Simulation summary

CH3CH(ads) → CH3C(ads) + H(ads) on RhAl(110) with mixed Al/Rh termination by optB88-vdW//rev-vdW-DF2 (remark: not checked against measurements) => ΔE of reaction with adsorbates at infinite separation -0.09 eV
β-Mo2N(001) surface reaction Mo(NH)F(ad) + H(ad) → Mo(NH)(ad) + HF(ad) (Mo/N termination) by optB88-vdW//rev-vdW-DF2 (remark: this method puts whole depositions too far uphill; the program warned about an electronic state) => ΔE of reaction with adsorbates at infinite separation 2.51 eV
the reaction CH3CH2CH2CH3* → CH3CH2CH2CH2* + H* on Ni(111) by optB88-vdW//rev-vdW-DF2 (remark: not checked against measurements) => ΔE of reaction with adsorbates at infinite separation 0.30 eV
clean Cu(111), reaction C5H7O2* + H2O → Hacac + OH* at a full inhibitor layer of acetylacetone (enol) (bound by Hacac → C5H7O2* + ½ H2; 2.7 per nm²), 1.48 nm² supercell by rev-vdW-DF2//r2SCAN+rVV10 (remark: r2SCAN+rVV10 missed its lab check on layers' densities and losses) => reaction energy from the separated reactants to the separated products 0.44 eV
Langmuir–Hinshelwood step MoOF4* + SiH3* → MoOF3* + SiH3F* on Mo(110) by optB88-vdW//rev-vdW-DF2 (remark: this method puts whole depositions too far uphill) => ΔE of reaction with adsorbates at infinite separation -0.73 eV
amorphous SrTiO3, reaction Sr-O + H2O → Sr-OH + H-O of one molecule with one Sr-O bond, at one 2.76 Å bond picked for a low transition state, with the attacked Sr bonded to 7 O, and the leaving O to 2 Ti and 2 Sr at angles of 93°, 95° and 135° to the bond by r2SCAN on r2SCAN+rVV10 geometries (remark: the same calculation in r2SCAN+rVV10 missed its lab check on reaction energies; a learned potential made the glass; other bonds change too; the search is unsure in glasses with a metal; the attacked bond doesn't fully break) => reaction energy relative to the gas-phase molecule and the pristine glass (negative = exothermic) -0.58 eV
adsorbate-free In2O3(111) (bixbyite), ligand transfer O* + SiF4 → O-SiF3* + F*, which hands F to a top In atom (originally bonded to 5 O), 1.78 nm² surface cell by rev-vdW-DF2//r2SCAN+rVV10 (remark: not checked against measurements; the ligand ends on another atom) => E(product) − E(separated reactants) -1.29 eV
the reaction CH3N* → CH2N* + H* on Ru/Si-terminated CsCl-type RuSi(110) by optB88-vdW//rev-vdW-DF2 (remark: not checked against measurements) => ΔE of reaction with adsorbates at infinite separation 0.31 eV
methylated amorphous SiO2 (a model of SiOCH), with 2.8 Si-CH3 and 1.4 OH per nm², reaction [C4H12NSi]* + Ru(cymene)(chd) → [C4H12NSi]Ru(cymene)* + chd (Ru(cymene)(chd) = (1,3-cyclohexadiene)(p-cymene)ruthenium) at a full inhibitor layer of bis(dimethylamino)dimethylsilane (bound by SiMe2(NMe2)2 + H* → SiC4H12N* + C2H7N; 0.7 per nm²), 1.45 nm² cell by rev-vdW-DF2//r2SCAN+rVV10 (remark: not checked against measurements; one patch of a glass that a learned potential made; the slab may have a lower form) => reaction energy from the separated reactants to the separated products 2.16 eV
the reaction CpH* → (Cp)* + H* on Sc/Si-terminated ScSi(010) (axes c < a < b) by RPBE//rev-vdW-DF2 (remark: not checked against measurements) => ΔE of reaction with adsorbates at infinite separation -1.17 eV
the reaction CH3CHC* → CH2CHC* + H* on N-terminated ε-TaN(10-11) by RPBE//rev-vdW-DF2 (remark: not checked against measurements) => ΔE of reaction with adsorbates at infinite separation -0.36 eV
cyclo[CCH2CH2CH(O)CHCH2CH2CH]_ad + O_ad → cyclo[CCH(O)CH2CH2CCHCH2CH2]_ad + OH_ad on the (211) surface of Rh by rev-vdW-DF2 (remark: not checked against measurements) => ΔE of reaction with adsorbates at infinite separation -0.44 eV
CCHCHC(a) → CHCHC(a) + C(a) on the Si-terminated (111) face of the C54 polymorph of TiSi2 by rev-vdW-DF2 (remark: not checked against measurements; the surface itself rearranges) => ΔE of reaction with adsorbates at infinite separation -0.07 eV
native copper oxide modeled as Cu2O(100) with 5.6 bridging OH nm⁻², reaction MoCl5 → MoCl4* + Cl*, 1.43 nm² supercell by r2SCAN+rVV10 (remark: not checked against measurements; the product is barely a minimum) => ΔE_rxn (separated reactants → adsorbed products) -2.25 eV
the reaction CH3CH2CH2CH2* → CH3CH2CH2CH* + H* on Ir(111) by RPBE//rev-vdW-DF2 (remark: not checked against measurements) => ΔE of reaction with adsorbates at infinite separation -0.15 eV
the reaction Ir(C2H5)F5* + H* → IrF5* + C2H6* on Al/Ir-terminated IrAl(110) by r2SCAN+rVV10//rev-vdW-DF2 (remark: this method puts whole depositions too far uphill) => ΔE of reaction with adsorbates at infinite separation -0.83 eV
β-Si3N4(0001) with mixed NH2 (6.0 per nm²) and NH (6.0 per nm²) termination, reaction N-H* + N-Si(SiCl3)Cl2* → (N)2Si(SiCl3)Cl* + HCl (later ligand exchange; following N-H* + Si2Cl6 → N-Si(SiCl3)Cl2* + HCl; the grafted Si is bonded to one NH of the surface; SiCl3 = trichlorosilyl), 1.50 nm² surface cell by r2SCAN+rVV10 (remark: not checked against measurements; may be largely strain; other bonds change too) => reaction energy to the separated products 1.87 eV, pre-desorption reaction energy (to adsorbed products) 0.75 eV, desorption energy of the gaseous product 1.12 eV
decomposition of adsorbed CH2OH to adsorbed CHOH and adsorbed H on the silicon-terminated (10-11) face of hexagonal MoSi2 by r2SCAN+rVV10//rev-vdW-DF2 (remark: not checked against measurements; the surface itself rearranges) => ΔE of reaction with adsorbates at infinite separation 0.11 eV
bare monoclinic ZrO2(-111), reaction HfCl3* → HfCl2* + Cl* (further dissociation; following HfCl4 → HfCl3* + Cl*; the grafted Hf is bonded to two O of the surface), 1.33 nm² cell by r2SCAN+rVV10 (remark: not checked against measurements) => energy change of the reaction 0.58 eV, reaction energy for forming the product at the most favourable site found 0.45 eV
reaction NH3* + I* → NH2* + HI* on Si-terminated TaSi2(10-12) by rev-vdW-DF2 (remark: not checked against measurements; the surface itself rearranges) => ΔE of reaction with adsorbates at infinite separation 0.98 eV
OH/H-terminated Si(100)-(2×1) (one of each per dimer, all OH on the same side of the dimer row), reaction O-H* + HfCl4 → O-HfCl3* + HCl, 1.18 nm² supercell by optB88-vdW//r2SCAN+rVV10 (remark: not checked against measurements) => ΔE_rxn (separated reactants → adsorbed products) -0.74 eV, reaction energy from the separated reactants to the separated products -0.55 eV, desorption energy of the gaseous by-product 0.18 eV
step in which adsorbed CH2CHCH2O and adsorbed O react to give adsorbed CHCHCH2O and adsorbed OH on Co(0001) by RPBE//rev-vdW-DF2 (remark: not checked against measurements) => ΔE of reaction with adsorbates at infinite separation 0.38 eV
COOH* dissociation to CO2* + H* at the (110) surface of tungsten by RPBE//rev-vdW-DF2 (remark: not checked against measurements) => ΔE of reaction with adsorbates at infinite separation -0.72 eV
amorphous WO3 with 4.1 OH per nm² (a model of tungsten's native oxide), reaction OH* + aniline → NHPh* + H2O, 1.46 nm² cell by optB88-vdW//r2SCAN+rVV10 (remark: not checked against measurements; one patch of a glass that a learned potential made) => reaction energy from the separated reactants to the separated products -0.13 eV, ΔE, separated reactants → separated products, annealed surface -0.23 eV
the reaction C2H6* → C2H5* + H* on Co/Si-terminated CoSi2(110) by r2SCAN+rVV10//rev-vdW-DF2 (remark: not checked against measurements) => ΔE of reaction with adsorbates at infinite separation -0.05 eV
the reaction TiBr* → Ti* + Br* on Al-terminated γ-TiAl(110) by optB88-vdW//rev-vdW-DF2 (remark: this method puts whole depositions too far uphill) => ΔE of reaction with adsorbates at infinite separation 0.87 eV
reaction cyclo[CCHCHCHCH]* → CHCHCHCHC* on Ni/Si-terminated NiSi(010) (axes b < a < c) by rev-vdW-DF2 (remark: not checked against measurements; the surface itself rearranges) => ΔE of reaction with adsorbates at infinite separation -0.34 eV
bare Ru(0001), reaction HfCl4 → HfCl3* + Cl* at a full inhibitor layer of butanoic acid (bound by nPrCOOH → C4H7O2* + ½ H2; 6.3 per nm²), less one molecule per cell,, 1.57 nm² cell by rev-vdW-DF2//r2SCAN+rVV10 (remark: not checked against measurements; includes a rearrangement of the surface; the inhibitors move aside, over an unknown barrier) => ΔE_rxn (separated reactants → adsorbed products) -1.59 eV
elementary step SiH2* + * → SiH* + H* on Mo5Si3(110) with Si termination by rev-vdW-DF2 (remark: not checked against measurements) => ΔE of reaction with adsorbates at infinite separation -0.30 eV
elementary step AlCl3F* + * → AlCl2F* + Cl* on Al3Ta(110) with Al termination by RPBE//rev-vdW-DF2 (remark: this method puts whole depositions too far uphill) => ΔE of reaction with adsorbates at infinite separation -0.26 eV
otherwise clean Si(001)-2×1, with one P atom just under the site, reaction BH2* → BH* + H* (decomposition of an adsorbed fragment; the group's H moves to a surface Si atom that is three or more bonds from its site, and its B atom bonds to a surface Si atom that is two bonds from its site) at the two atoms of one dimer (Si-BH2 and Si-H), 2.36 nm² cell by rev-vdW-DF2//r2SCAN+rVV10 (remark: not checked against measurements; the surface rearranged as it relaxed) => energy change of the reaction 0.12 eV, reaction energy for forming the product at the most favourable site found -0.34 eV
elementary step CH3N* + * → CH3* + N* on NiSi2(111) with Si termination by optB88-vdW//rev-vdW-DF2 (remark: not checked against measurements) => ΔE of reaction with adsorbates at infinite separation -0.25 eV